Compound & System & Functional & Remark & Result \\
\hline
the aqueous cleavage of the Ge-Ge bond of GeF3-GeH3 (a cluster model of germanium) by HF & 3 further explicit waters, etchant at 1 mol/L, associative path & r²SCAN-D4/SMD//B3LYP-D4 & this method missed its lab check & Gibbs free energy of association of the separated reactants into the reactant complex at 25 °C 30.1 kJ mol⁻¹; ΔG_IM relative to the sum of the isolated reactants (adduct intermediate, T = 25 °C) 6.9 kJ mol⁻¹; Gibbs energy of the second transition state relative to the separated reactants (Ge-O forms, Ge-Ge breaks and H transfer, 25 °C) 154.5 kJ/mol; relative Gibbs energy of the post-reaction complex (25 °C, separated reactants as zero) 11.6 kJ mol⁻¹ \\
aqueous reaction between HF and Si(OH)₃-CH₂SiH₃ (a cluster analogue of SiC or SiCO) that breaks the Si–C linkage & 1 further explicit water, etchant at 1 mol/L, dissociative path & PBE0-D3(BJ)/SMD//B3LYP-D4 & this method missed its lab check & Gibbs free energy of association of the separated reactants into the reactant complex at 25 °C 17.8 kJ mol⁻¹; Gibbs energy of the first transition state relative to the separated reactants (Si-C breaks and 2 H transfers, 25 °C) 157.5 kJ/mol; G_rel of the intermediate (bond cleaved without replacement, T = 25 °C, isolated reactants as zero) 118.3 kJ mol⁻¹; ΔG(TS2) vs. separated reactants (Si–F formation, 2 H transfers, 25 °C) 149.7 kJ mol⁻¹; relative Gibbs energy of the post-reaction complex (25 °C, separated reactants as zero) -73.6 kJ mol⁻¹ \\
nucleophilic cleavage by F⁻ of the Si–N bond in the Si(OH)₃-NH₂ cluster model of Si3N4 in aqueous media & no further explicit waters, etchant at 1 mol/L, associative path & PBE0-D3(BJ)/SMD//B3LYP-D4 & this method missed its lab check; with so few waters the separated reactants lie too high, so the etchant seems too reactive & Gibbs free energy of association of the separated reactants into the reactant complex at 25 °C -36.5 kJ mol⁻¹; free energy of the Si–F bond-forming transition state TS1 relative to the isolated reactants at 25 °C 24.1 kJ mol⁻¹; ΔG_IM relative to the sum of the isolated reactants (adduct intermediate, T = 25 °C) -18.1 kJ mol⁻¹; relative Gibbs energy of the post-reaction complex (25 °C, separated reactants as zero) -72.5 kJ mol⁻¹ \\
H₃O⁺-assisted cleavage of the Si–N bond of Si(NH₂)₃-NHSiH₃ (a Si3N4 model cluster) by H₃PO₄ in water & 3 additional explicit water molecules, 1 M preassociated etchant, associative pathway & LC-ωPBE-D3(BJ)/SMD//B3LYP-D4 & this method missed its lab check & Gibbs free energy of association of the separated reactants into the reactant complex at 25 °C -54.9 kJ mol⁻¹; free energy of the Si–O bond-forming transition state TS1 relative to the isolated reactants at 25 °C -39.1 kJ mol⁻¹; relative Gibbs energy of intermediate 1 (adduct, 25 °C, separated reactants = 0) -119.1 kJ mol⁻¹; relative Gibbs energy of TS2 (hydrogen transfer, 25 °C, separated reactants as zero) -104.9 kJ mol⁻¹; G(INT2, adduct) − G(separated reactants) at 25 °C -114.9 kJ mol⁻¹; free energy of the Si–O bond-forming transition state TS3 relative to the isolated reactants at 25 °C -90.8 kJ mol⁻¹ \\
HO₂⁻ oxidation of the germanium–hydrogen bond of GeH(GeH₃)(OH)-H, a cluster representing germanium, in aqueous medium & 3 additional explicit water molecules, 1 M etchant, stepwise oxidation & LC-ωPBE-D3(BJ)/SMD//B3LYP-D4 & this method missed its lab check & Gibbs free energy of association of the separated reactants into the reactant complex at 25 °C 13.9 kJ mol⁻¹; ΔG_IM relative to the sum of the isolated reactants (adduct intermediate, T = 25 °C) 20.0 kJ mol⁻¹; relative free energy ΔG of transition state 2 (H–O formation with rupture of Ge–H and O–O) at 25 °C with the separated reactants taken as zero 136.7 kJ mol⁻¹; relative Gibbs energy of the post-reaction complex (25 °C, separated reactants as zero) -356.7 kJ mol⁻¹ \\
the aqueous cleavage of the Al-N bond of Al(OH)2(H2O)-NHAl(OH)2(H2O) (a cluster model of AlN) by Cl⁻ & 3 further explicit waters, etchant at 1 mol/L, a path on which the metal first binds the new group & ωB97M-V/C-PCM//B3LYP-D4 & this method missed its lab check; includes the metal's uptake of water; the metal may hold too few waters; forms with a further bridge, which can be much lower, were left out & Gibbs free energy of association of the separated reactants into the reactant complex at 25 °C -0.1 kJ mol⁻¹; free energy at 25 °C of the intermediate with the bond unbroken and a new non-aqua ligand on the metal centre, relative to the isolated reactants 8.1 kJ mol⁻¹; free energy of the second transition state (Al–N bond breaking) relative to the isolated reactants at 25 °C 41.0 kJ mol⁻¹; relative Gibbs energy of the post-reaction complex (25 °C, separated reactants as zero) -26.9 kJ mol⁻¹ \\
the aqueous cleavage of the Ti-N bond of Ti(NH2)3-NHTi(NH2)3 (a cluster model of a nitrogen-rich nitride of Ti) by acid hydrolysis with H3O⁺ & 3 further explicit waters, etchant at 1 mol/L, hydrolysis & ωB97M-V/SMD//B3LYP-D4 & this method missed its lab check; includes the metal's uptake of water; the metal may hold too few waters; forms with a further bridge, which can be much lower, were left out & Gibbs free energy of association of the separated reactants into the reactant complex at 25 °C -437.7 kJ mol⁻¹; relative Gibbs free energy of the Ti–N cleavage TS at 25 °C (separated reactants = 0) -387.4 kJ mol⁻¹; relative Gibbs energy of the post-reaction complex (25 °C, separated reactants as zero) -423.6 kJ mol⁻¹ \\
aqueous cleavage of the Si-O bond of Si(CH3)-O at a corner of the cage Si4O6, whose other corners bear H (a cluster model of a low-k organosilicate) by F⁻ & explicit solvation by 3 further H2O, 1 mol dm⁻³ etchant, by an associative mechanism & PBE0-D3(BJ)/SMD//B3LYP-D4 & this method missed its lab check & Gibbs free energy of association of the separated reactants into the reactant complex at 25 °C 37.7 kJ mol⁻¹; free energy of the Si–F bond-forming transition state TS1 relative to the isolated reactants at 25 °C 49.1 kJ mol⁻¹; ΔG_IM relative to the sum of the isolated reactants (adduct intermediate, T = 25 °C) 31.0 kJ mol⁻¹; free energy of the second transition state (Si–O bond breaking) relative to the isolated reactants at 25 °C 39.7 kJ mol⁻¹; relative Gibbs energy of the post-reaction complex (25 °C, separated reactants as zero) -24.6 kJ mol⁻¹ \\
splitting of the Si–N linkage of Si(OSiH₃)₂(OH)-NHSiH₃ (a molecular model of silicon oxynitride) by the OH⁻ anion in aqueous media & explicit solvation by 3 further H2O, 1 mol dm⁻³ etchant, by an associative mechanism & r²SCAN-D4/SMD//B3LYP-D4 & this method missed its lab check & Gibbs free energy of association of the separated reactants into the reactant complex at 25 °C -12.0 kJ mol⁻¹; Gibbs energy of activation for TS1 measured from the separated reactants (Si-O formation and H transfer, 25 °C) 32.2 kJ mol⁻¹; relative Gibbs energy of intermediate 1 (adduct, 25 °C, separated reactants = 0) -1.7 kJ mol⁻¹; relative Gibbs energy of TS2 (hydrogen transfer, 25 °C, separated reactants as zero) 27.8 kJ mol⁻¹; G(INT2, adduct) − G(separated reactants) at 25 °C 22.5 kJ mol⁻¹; relative Gibbs energy of the post-reaction complex (25 °C, separated reactants as zero) -50.2 kJ mol⁻¹ \\
the aqueous oxidation of the Ge-H bond of GeH2(GeH3)-H (a cluster model of germanium) by peracetic acid & 3 further explicit waters, etchant at 1 mol/L, one-step oxidation & r²SCAN-D4/SMD//B3LYP-D4 & this method missed its lab check & Gibbs free energy of association of the separated reactants into the reactant complex at 25 °C 23.9 kJ mol⁻¹; G_TS − ΣG(isolated reactants) (25 °C, Ge-O and H-O formed, Ge-H and O-O cleaved, 2 H transferred) 68.3 kJ mol⁻¹; relative Gibbs energy of the post-reaction complex (25 °C, separated reactants as zero) -333.4 kJ mol⁻¹ \\
aqueous reaction Si(NHSiH₃)₃-NH₂ + OH⁻ (Si–N scission, SiN_x cluster model) & explicit solvation by 3 further H2O, 1 mol dm⁻³ etchant, by an associative mechanism & ωB97M-V/C-PCM//B3LYP-D4 & this method missed its lab check & Gibbs free energy of association of the separated reactants into the reactant complex at 25 °C 29.5 kJ mol⁻¹; free energy of the Si–O bond-forming transition state TS1 relative to the isolated reactants at 25 °C 57.9 kJ mol⁻¹; relative Gibbs energy of intermediate 1 (adduct, 25 °C, separated reactants = 0) 30.7 kJ mol⁻¹; relative Gibbs energy of TS2 (hydrogen transfer, 25 °C, separated reactants as zero) 33.7 kJ mol⁻¹; G(INT2, adduct) − G(separated reactants) at 25 °C 17.6 kJ mol⁻¹; relative Gibbs energy of the post-reaction complex (25 °C, separated reactants as zero) -47.1 kJ mol⁻¹ \\
the aqueous cleavage of the Si-O bond of Si(NHSiH3)2(OH)-OSiH3 (a cluster model of silicon oxynitride) by OH⁻ & 3 further explicit waters, etchant at 1 mol/L, associative path & PBE0-D3(BJ)/SMD//B3LYP-D4 & this method missed its lab check & Gibbs free energy of association of the separated reactants into the reactant complex at 25 °C -1.3 kJ mol⁻¹; free energy of the Si–O bond-forming transition state TS1 relative to the isolated reactants at 25 °C 43.3 kJ mol⁻¹; ΔG_IM relative to the sum of the isolated reactants (adduct intermediate, T = 25 °C) 10.5 kJ mol⁻¹; free energy of the second transition state (Si–O bond breaking) relative to the isolated reactants at 25 °C 40.7 kJ mol⁻¹; relative Gibbs energy of the post-reaction complex (25 °C, separated reactants as zero) -8.1 kJ mol⁻¹ \\
Si–N bond-breaking reaction between HF and Si(NH₂)₃-NHSi(NH₂)₃ (silicon nitride in the cluster approximation) under aqueous conditions & explicit solvation by 3 further H2O, 1 mol dm⁻³ etchant, by an associative mechanism & ωB97M-V/SMD//B3LYP-D4 & this method missed its lab check & Gibbs free energy of association of the separated reactants into the reactant complex at 25 °C -13.0 kJ mol⁻¹; free energy of the Si–F bond-forming transition state TS1 relative to the isolated reactants at 25 °C 16.9 kJ mol⁻¹; relative Gibbs energy of intermediate 1 (adduct, 25 °C, separated reactants = 0) -46.1 kJ mol⁻¹; G(INT2, adduct) − G(separated reactants) at 25 °C -3.6 kJ mol⁻¹; Gibbs free energy of TS3 (H transfer) relative to the separated reactants at 25 °C 7.3 kJ mol⁻¹; Int3 adduct free energy vs. free reactants (25 °C) -24.3 kJ mol⁻¹ \\
N(CH₃)₄⁺-assisted Ge–Si cleavage by aqueous OH⁻ in the GeH₂(SiH₃)-SiH₃ model of SiGe & 3 more waters included explicitly, 1 mol dm⁻³ etchant with its components already associated, proceeds directly with no adduct & PBE0-D3(BJ)/SMD//B3LYP-D4 & this method missed its lab check & Gibbs free energy of association of the separated reactants into the reactant complex at 25 °C 23.9 kJ mol⁻¹; G_rel of the intermediate after bond scission and attachment of a new group to the center (25 °C, reference: separated reactants) 103.6 kJ mol⁻¹; relative Gibbs energy of TS2 (hydrogen transfer, 25 °C, separated reactants as zero) 111.6 kJ mol⁻¹; relative Gibbs energy of the post-reaction complex (25 °C, separated reactants as zero) 30.2 kJ mol⁻¹ \\
the aqueous cleavage of the Ge-O bond of GeCl(OH)2-OGeH3 (a cluster model of GeO2) by HF2⁻ & 3 further explicit waters, etchant at 1 mol/L, associative path & r²SCAN-D4/SMD//B3LYP-D4 & this method missed its lab check & Gibbs free energy of association of the separated reactants into the reactant complex at 25 °C 1.4 kJ mol⁻¹; free energy of the Ge–F bond-forming transition state TS1 relative to the isolated reactants at 25 °C 20.1 kJ mol⁻¹; relative Gibbs energy of intermediate 1 (adduct, 25 °C, separated reactants = 0) -12.2 kJ mol⁻¹; relative Gibbs energy of TS2 (hydrogen transfer, 25 °C, separated reactants as zero) 6.9 kJ mol⁻¹; G(INT2, adduct) − G(separated reactants) at 25 °C 8.0 kJ mol⁻¹; Gibbs free energy change from the isolated reactants to transition state 3 (germanium–oxygen bond scission) at 25 °C 22.2 kJ mol⁻¹ \\
NH₄⁺-assisted Si–O cleavage by aqueous HF₂⁻ in the Si(OSiH₃)(OH)₂-OSiH₃ model of SiO₂ & 3 additional explicit water molecules, 1 M preassociated etchant, associative pathway & ωB97M-V/C-PCM//B3LYP-D4 & this method missed its lab check & Gibbs free energy of association of the separated reactants into the reactant complex at 25 °C 15.8 kJ mol⁻¹; free energy of the Si–F bond-forming transition state TS1 relative to the isolated reactants at 25 °C 54.8 kJ mol⁻¹; relative Gibbs energy of intermediate 1 (adduct, 25 °C, separated reactants = 0) 36.6 kJ mol⁻¹; G(INT2, adduct) − G(separated reactants) at 25 °C 42.6 kJ mol⁻¹; relative Gibbs energy of the post-reaction complex (25 °C, separated reactants as zero) 20.4 kJ mol⁻¹ \\
hydrolytic cleavage of the Si–O bond in aqueous Si(OH)F₂-OH & associative mechanism, in pure water, 3 extra water molecules treated explicitly & PBE0-D3(BJ)/SMD//B3LYP-D4 & this method missed its lab check & Gibbs free energy of association of the separated reactants into the reactant complex at 25 °C -0.2 kJ mol⁻¹; free energy of the Si–O bond-forming transition state TS1 relative to the isolated reactants at 25 °C 29.6 kJ mol⁻¹; ΔG_IM relative to the sum of the isolated reactants (adduct intermediate, T = 25 °C) 17.4 kJ mol⁻¹; ΔG‡ of TS2 (Si–O scission with 2 H transfers, 25 °C) measured from the separated reactants 66.4 kJ mol⁻¹; relative Gibbs energy of the post-reaction complex (25 °C, separated reactants as zero) 0.2 kJ mol⁻¹ \\
wet-etch step in which aqueous HCl breaks the In-N bond of [In(OH)₃-NH₂]⁻ (model cluster for InN at high pH) & reactants plus 3 explicit H2O, preformed etchant complex conc. 1 M, incoming group attaches to the metal first & ωB97M-V/SMD//B3LYP-D4 & this method missed its lab check; includes the metal's uptake of water; the metal may hold too few waters & Gibbs free energy of association of the separated reactants into the reactant complex at 25 °C -124.1 kJ mol⁻¹; free energy of the In–Cl bond-forming transition state TS1 relative to the isolated reactants at 25 °C -107.5 kJ mol⁻¹; free energy at 25 °C of the intermediate with the bond unbroken and a new non-aqua ligand on the metal centre, relative to the isolated reactants -138.2 kJ mol⁻¹; free energy of the second transition state (In–N bond breaking) relative to the isolated reactants at 25 °C -100.4 kJ mol⁻¹; relative Gibbs energy of the post-reaction complex (25 °C, separated reactants as zero) -117.4 kJ mol⁻¹ \\
the aqueous cleavage of the Si-O bond of Si(OSiH3)2(CH3)-OSiH3 (a cluster model of a low-k organosilicate) by HF with H3PO4 & 3 further explicit waters, etchant at 1 mol/L, its parts already together, associative path & ωB97M-V/C-PCM//B3LYP-D4 & this method missed its lab check & Gibbs free energy of association of the separated reactants into the reactant complex at 25 °C 38.8 kJ mol⁻¹; Gibbs energy of activation for TS1 measured from the separated reactants (Si-F formation and H transfer, 25 °C) 83.4 kJ mol⁻¹; relative Gibbs energy of intermediate 1 (adduct, 25 °C, separated reactants = 0) 78.1 kJ mol⁻¹; G(INT2, adduct) − G(separated reactants) at 25 °C 59.4 kJ mol⁻¹; Gibbs free energy change from the isolated reactants to transition state 3 (silicon–oxygen bond scission) at 25 °C 61.3 kJ mol⁻¹; relative Gibbs energy of the post-reaction complex (25 °C, separated reactants as zero) 28.4 kJ mol⁻¹ \\
Si–N bond-breaking reaction between H₂SO₄ and Si(OH)₃-NH₂ (silicon nitride in the cluster approximation) under aqueous conditions & 3 additional explicit water molecules, 1 M preassociated etchant, associative pathway & LC-ωPBE-D3(BJ)/SMD//B3LYP-D4 & this method missed its lab check & Gibbs free energy of association of the separated reactants into the reactant complex at 25 °C -17.6 kJ mol⁻¹; ΔG_IM relative to the sum of the isolated reactants (adduct intermediate, T = 25 °C) -37.0 kJ mol⁻¹; ΔG‡ of TS2 (Si–N scission with 2 H transfers, 25 °C) measured from the separated reactants -3.7 kJ mol⁻¹; relative Gibbs energy of the post-reaction complex (25 °C, separated reactants as zero) -79.9 kJ mol⁻¹ \\
hydrolytic cleavage of the P–F bond of [PH(O)₂–F]⁻ by aqueous acid (H₃O⁺) & explicit solvation by 3 further H2O, 1 mol dm⁻³ etchant, by an associative mechanism & LC-ωPBE-D3(BJ)/SMD//B3LYP-D4 & this method missed its lab check; probably too high, as the hydronium must stay beside the bond & Gibbs free energy of association of the separated reactants into the reactant complex at 25 °C 7.5 kJ mol⁻¹; Gibbs energy of activation for TS1 measured from the separated reactants (P-O formation and H transfer, 25 °C) 88.2 kJ mol⁻¹; relative Gibbs energy of intermediate 1 (adduct, 25 °C, separated reactants = 0) 87.8 kJ mol⁻¹; G(INT2, adduct) − G(separated reactants) at 25 °C 51.8 kJ mol⁻¹; ΔG(separated reactants → TS3, 25 °C) for P–F cleavage coupled with 2 H transfers 71.4 kJ mol⁻¹; relative Gibbs energy of the post-reaction complex (25 °C, separated reactants as zero) -5.6 kJ mol⁻¹ \\
aqueous cleavage of the Ga-O bond of Ga(OH)2(H2O)-OGa(OH)2(H2O) (a cluster model of Ga2O3) by oxalic acid & microsolvated by 3 extra waters, 1 mol/L etchant, metal binds the entering ligand first & ωB97M-V/SMD//B3LYP-D4 & this method missed its lab check; includes the metal's uptake of water; the metal may hold too few waters; forms with a further bridge, which can be much lower, were left out & Gibbs free energy of association of the separated reactants into the reactant complex at 25 °C -6.2 kJ mol⁻¹; free energy of the Ga–O bond-forming transition state TS1 relative to the isolated reactants at 25 °C 8.9 kJ mol⁻¹; G_rel of the 1st intermediate (intact bond, new metal-bound group other than H2O, T = 25 °C, referenced to separated reactants) -25.1 kJ mol⁻¹; free energy of intermediate 2, with the bond unbroken and a new non-aqua ligand on the metal centre, relative to the isolated reactants at 25 °C -82.2 kJ mol⁻¹; Gibbs free energy of TS3 (Ga-O bond cleavage and H transfer) relative to the separated reactants at 25 °C -21.6 kJ mol⁻¹; relative Gibbs energy of the post-reaction complex (25 °C, separated reactants as zero) -53.3 kJ mol⁻¹ \\
wet-etch reaction in which aqueous F⁻ breaks the Si-Si bond of silicon modeled as a SiH₂(SiH₃)-SiH₃ cluster & explicit solvation by 3 further H2O, 1 mol dm⁻³ etchant, by an associative mechanism & LC-ωPBE-D3(BJ)/SMD//B3LYP-D4 & this method missed its lab check & Gibbs free energy of association of the separated reactants into the reactant complex at 25 °C 35.9 kJ mol⁻¹; free energy of the Si–F bond-forming transition state TS1 relative to the isolated reactants at 25 °C 75.4 kJ mol⁻¹; relative Gibbs energy of intermediate 1 (adduct, 25 °C, separated reactants = 0) 70.2 kJ mol⁻¹; ΔG(separated reactants → Int2) at 25 °C, with the bond cleaved and a new substituent on the central atom 118.5 kJ mol⁻¹; Gibbs free energy of TS3 (Si–O bond formation with H transfer) relative to the separated reactants at 25 °C 118.2 kJ mol⁻¹; relative Gibbs energy of the post-reaction complex (25 °C, separated reactants as zero) -15.9 kJ mol⁻¹ \\
F⁻-promoted Si–O bond hydrolysis of the SiO₂ cluster model Si(OH)F₂-OSiH₃ in water & explicit solvation by 3 further H2O, 1 mol dm⁻³ etchant, by an associative mechanism & DLPNO-CCSD(T)/CBS//B3LYP-D4 plus ωB97M-V/SMD solvation & this method missed its lab check & Gibbs free energy of association of the separated reactants into the reactant complex at 25 °C 14.3 kJ mol⁻¹; Gibbs energy of activation for TS1 measured from the separated reactants (Si-O formation and H transfer, 25 °C) 49.9 kJ mol⁻¹; ΔG_IM relative to the sum of the isolated reactants (adduct intermediate, T = 25 °C) 14.6 kJ mol⁻¹; Gibbs free energy of TS2 (Si–O bond cleavage with H transfer) relative to the separated reactants at 25 °C 41.6 kJ mol⁻¹; relative Gibbs energy of the post-reaction complex (25 °C, separated reactants as zero) 13.9 kJ mol⁻¹ \\
Si–O bond cleavage in Si(OH)F₂-OSi(OH)₃ (a cluster model of SiO₂) by F⁻ in aqueous solution & explicit solvation by 3 further H2O, 1 mol dm⁻³ etchant, by an associative mechanism & LC-ωPBE-D3(BJ)/SMD//B3LYP-D4 & this method missed its lab check & Gibbs free energy of association of the separated reactants into the reactant complex at 25 °C -6.5 kJ mol⁻¹; free energy of the Si–F bond-forming transition state TS1 relative to the isolated reactants at 25 °C 15.7 kJ mol⁻¹; relative Gibbs energy of intermediate 1 (adduct, 25 °C, separated reactants = 0) -20.8 kJ mol⁻¹; G_rel(TS2) at 25 °C (Si–O bond making, isolated reactants = 0) 19.1 kJ mol⁻¹; G(INT2, adduct) − G(separated reactants) at 25 °C 11.9 kJ mol⁻¹; ΔG(separated reactants → TS3, 25 °C) for Si–O cleavage coupled with 3 H transfers 45.8 kJ mol⁻¹ \\
Si–Cl bond-breaking reaction of SiCl₃-Cl with HF in water & explicit solvation by 3 further H2O, 1 mol dm⁻³ etchant, by an associative mechanism & r²SCAN-D4/SMD//B3LYP-D4 & this method missed its lab check & Gibbs free energy of association of the separated reactants into the reactant complex at 25 °C 34.1 kJ mol⁻¹; free energy of TS1 with respect to the isolated reactants at 25 °C (Si–F formation with 2 H transfers) 53.9 kJ mol⁻¹; ΔG_IM relative to the sum of the isolated reactants (adduct intermediate, T = 25 °C) 0.0 kJ mol⁻¹; free energy of the second transition state (Si–Cl bond breaking) relative to the isolated reactants at 25 °C 7.5 kJ mol⁻¹; relative Gibbs energy of the post-reaction complex (25 °C, separated reactants as zero) -16.0 kJ mol⁻¹ \\
aqueous-phase Si–N bond cleavage by H2O in the silicon nitride model cluster Si(NH₂)₃-NHSi(OH)₃ & associative mechanism, in pure water, 3 extra water molecules treated explicitly & LC-ωPBE-D3(BJ)/SMD//B3LYP-D4 & this method missed its lab check & Gibbs free energy of association of the separated reactants into the reactant complex at 25 °C 3.7 kJ mol⁻¹; Gibbs energy of activation for TS1 measured from the separated reactants (Si-O formation and H transfer, 25 °C) 46.1 kJ mol⁻¹; relative Gibbs energy of intermediate 1 (adduct, 25 °C, separated reactants = 0) -10.5 kJ mol⁻¹; relative Gibbs energy of TS2 (hydrogen transfer, 25 °C, separated reactants as zero) 30.0 kJ mol⁻¹; G(INT2, adduct) − G(separated reactants) at 25 °C -13.9 kJ mol⁻¹; Int3 adduct free energy vs. free reactants (25 °C) 11.2 kJ mol⁻¹ \\
the aqueous cleavage of the Zn-O bond of Zn(OH)(H2O)2-OSn(OH)3 (a cluster model of an oxide of In, Ga, Zn or Sn, such as IGZO or ITO) by OH⁻ & 3 further explicit waters, etchant at 1 mol/L, hydrolysis & LC-ωPBE-D3(BJ)/SMD//B3LYP-D4 & this method missed its lab check; includes the metal's uptake of water; the metal may hold too few waters; forms with a further bridge, which can be much lower, were left out & Gibbs free energy of association of the separated reactants into the reactant complex at 25 °C -120.3 kJ mol⁻¹; relative Gibbs free energy of the Zn–O cleavage TS at 25 °C (separated reactants = 0) -56.8 kJ mol⁻¹; relative Gibbs energy of the post-reaction complex (25 °C, separated reactants as zero) -72.4 kJ mol⁻¹ \\
the aqueous cleavage of the Si-Si bond of SiH2F-SiH3 (a cluster model of silicon) by HF2⁻ & 3 further explicit waters, etchant at 1 mol/L, associative path & LC-ωPBE-D3(BJ)/SMD//B3LYP-D4 & this method missed its lab check & Gibbs free energy of association of the separated reactants into the reactant complex at 25 °C 25.2 kJ mol⁻¹; relative Gibbs energy of intermediate 1 (adduct, 25 °C, separated reactants = 0) 10.6 kJ mol⁻¹; Gibbs free energy of TS2 (Si–Si bond cleavage) relative to the separated reactants at 25 °C 85.6 kJ mol⁻¹; ΔG(separated reactants → Int2) at 25 °C, with the bond cleaved and a new substituent on the central atom 81.1 kJ mol⁻¹; Gibbs energy at 25 °C of the third reaction intermediate (bond broken, new group bonded to the center) minus that of the separated reactants 67.1 kJ mol⁻¹; relative Gibbs energy of the post-reaction complex (25 °C, separated reactants as zero) -103.6 kJ mol⁻¹ \\
aqueous cleavage of the Si-N bond of SiF-NH at a corner of the cage Si4(NH)6, whose other corners bear H (a cluster model of silicon nitride) by acid hydrolysis with H3O⁺ & explicit solvation by 3 further H2O, 1 mol dm⁻³ etchant, by an associative mechanism & ωB97M-V/SMD//B3LYP-D4 & this method missed its lab check & Gibbs free energy of association of the separated reactants into the reactant complex at 25 °C 1.4 kJ mol⁻¹; free energy of the Si–O bond-forming transition state TS1 relative to the isolated reactants at 25 °C 13.0 kJ mol⁻¹; ΔG_IM relative to the sum of the isolated reactants (adduct intermediate, T = 25 °C) -18.3 kJ mol⁻¹; ΔG‡ of TS2 (Si–N scission with 3 H transfers, 25 °C) measured from the separated reactants -15.9 kJ mol⁻¹; relative Gibbs energy of the post-reaction complex (25 °C, separated reactants as zero) -124.4 kJ mol⁻¹ \\
the aqueous cleavage of the Si-N bond of Si(OH)3-NH2 (a cluster model of silicon nitride) by H2PO4⁻ & 3 further explicit waters, etchant at 1 mol/L, associative path & PBE0-D3(BJ)/SMD//B3LYP-D4 & this method missed its lab check & Gibbs free energy of association of the separated reactants into the reactant complex at 25 °C -1.2 kJ mol⁻¹; free energy of the Si–O bond-forming transition state TS1 relative to the isolated reactants at 25 °C 18.2 kJ mol⁻¹; ΔG_IM relative to the sum of the isolated reactants (adduct intermediate, T = 25 °C) -36.2 kJ mol⁻¹; free energy of the second transition state (Si–N bond breaking) relative to the isolated reactants at 25 °C -7.4 kJ mol⁻¹; relative Gibbs energy of the post-reaction complex (25 °C, separated reactants as zero) -59.5 kJ mol⁻¹ \\
Hf–O bond cleavage in Hf(OH)₃-OHf(OH)₃ (a cluster model of HfO₂) by HF₂⁻ in aqueous solution & microsolvated by 2 extra waters, 1 mol/L etchant, metal binds the entering ligand first & PBE0-D3(BJ)/SMD//B3LYP-D4 & this method missed its lab check; includes the metal's uptake of water; the metal may hold too few waters; forms with a further bridge, which can be much lower, were left out & Gibbs free energy of association of the separated reactants into the reactant complex at 25 °C -26.2 kJ mol⁻¹; free energy of the Hf–F bond-forming transition state TS1 relative to the isolated reactants at 25 °C -10.1 kJ mol⁻¹; G_rel of the 1st intermediate (intact bond, new metal-bound group other than H2O, T = 25 °C, referenced to separated reactants) -82.0 kJ mol⁻¹; relative Gibbs energy of TS2 (hydrogen transfer, 25 °C, separated reactants as zero) -66.2 kJ mol⁻¹; free energy of intermediate 2, with the bond unbroken and a new non-aqua ligand on the metal centre, relative to the isolated reactants at 25 °C -87.5 kJ mol⁻¹; free energy of the Hf–F bond-forming transition state TS3 relative to the isolated reactants at 25 °C -66.4 kJ mol⁻¹ \\